DFT results

orthorhombic CaSn₂Te₃ (space group Immm) by PBEsol → average volume per atom 31.4 A^3/atom
Nb4NiAs (space group P4/mcc), neutral As vacancy, 24-atom cell, from the pure elements by PET-OMat-S (machine-learned potential) → energy of formation 1.57 eV
Zr3In2Al (space group P4/mmm) by LDA → D(E) averaged from about 0.4 eV below to about 0.4 eV above E_F 0.728 states/eV per atom
BaPb4Te5 (space group Immm) by r²SCAN → calculated band-gap energy 1.50 eV
rhombohedral Ag₂CuSn₃ (space group R3̄c) by PBEsol → K_0 81 GPa
ilmenite-type LiNbO₃, Bi-on-Nb substitution (Bi_Nb), 1/8 substitution by SevenNet-0 (machine-learned potential) → ΔE_sub 6.67 eV
tetragonal Ta₂Ti (space group I4/mmm), Hf-on-Ta substitution (Hf_Ta), 1/18 substitution by LDA → D(E) averaged from about 0.4 eV below to about 0.4 eV above E_F 1.583 states/eV per atom
rhombohedral AuBi₂Te (112̄0) (space group R3̄m), slab thickness = 4.2 Å by SOGGA → workfunction 3.77 eV
monoclinic CoSiZr (space group P2₁/m) by r²SCAN → formation energy -0.78 eV atom⁻¹
rhombohedral CrMn₃S₆ (space group R3̄), neutral F at an interstitial site (Fᵢ), 30-atom simulation cell by PBEsol → largest displacement of a host atom 0.182 Å
monoclinic AgAl₄ (space group C2/m), Si-on-Al substitution (Si_Al), 1/24 substitution by HSE06 → D(E) averaged from about 0.4 eV below to about 0.4 eV above E_F 0.308 states/eV per atom
cubic Fe₁₁Si₅ (space group Pm3̄m), Ga-on-Fe substitution (Ga_Fe) (next to 8 Fe), 1/22 substitution by PBEsol → D(E) averaged from about 0.4 eV below to about 0.4 eV above E_F 0.703 states/eV per atom, near-E_F spin polarization 35.82 %, total magnetic moment per cell 19.08 μB, maximum site-projected spin moment 2.558 μB
tetragonal GeMgN₂ (space group I4̄2d) by rev-vdW-DF2 → orientationally averaged effective hole mass (harmonic average) 0.562 m_e
monoclinic BrCaEuP (space group P2/m) by HSE06 → calculated band-gap energy 0.60 eV
hexagonal Al₃PdSc₃Si₂ (101̄0) (space group P6̄2m), slab thickness = 5.7 Å by WC → D(E) averaged from about 0.2 eV below to about 0.2 eV above E_F 0.415 states/eV per atom
CdHgSSe (space group P3m1), (11-20) surface, 10.6 Å film by HSEsol → electron affinity (EA) 4.40 eV
MgCdSe2 (space group Cm), (010) surface, 8.5 Å film by PBEsol → electron affinity (EA) 4.04 eV
rhombohedral C₄Hf₂TiW (112̄0) (space group R3m), slab thickness = 4.7 Å by LDA → D(E) averaged from about 0.2 eV below to about 0.2 eV above E_F 0.498 states/eV per atom
tetragonal Al₃Sc₅ (space group I4/mmm) by OFR2 (remark: doubtful: it includes the strain energy of another functional's geometry) → formation energy -0.35 eV atom⁻¹
PuCl3 (space group P63/m) by r²SCAN (remark: doubtful: it includes the strain energy of another functional's geometry) → formation energy -2.41 eV atom⁻¹ [expt.: formation enthalpy -230 kcal/mol (298 K)]
CaIrO3-type F₃NaZn, neutral missing F atom (v_F) (site 1 of 2), 30-atom simulation cell by r²SCAN → calculated largest gap near E_F 3.046 eV, calculated energy separation between the highest filled and lowest empty states 0.455 eV
Sr2MgAg3Bi4 (space group C222), Ca substituting for Sr, 1 in 6 by HSE06 → D(E) averaged from about 0.4 eV below to about 0.4 eV above E_F 0.123 states/eV per atom
monoclinic Al₄In₄P₅Sb₃ (space group Pm), neutral P antisite on the Sb site (P_Sb) (next to 1 Al and 3 In), relative to the pure elements, supercell of 64 atoms by mBEEF (remark: doubtful: it includes the strain energy of another functional's geometry) → energy of formation -0.61 eV
orthorhombic BRh₂ (space group Pnnm) by r²SCAN → formation energy -0.30 eV atom⁻¹